DFT results

* monoclinic BaSrLa₂Au₄Sn₄ (space group C2/m, #12): HSE06 formation energy -0.84 eV/atom
* La2AgAuIn2Ga4 (space group C2), +1.6% biaxial strain in the (001) plane, other dimensions held: r²SCAN mean nearest-neighbor separation 2.753 Å, smallest first-neighbour distance of gold 2.519 Å, longest center-to-vertex distance in the Au coordination polyhedron 2.735 Å
* monoclinic K₂LaBiSe₄ (space group P2/m, #10): PBEsol static relative permittivity 22.2
* monoclinic In₂Al₂PAs₃ (space group Cm, #8): LDA computed band gap 0.86 eV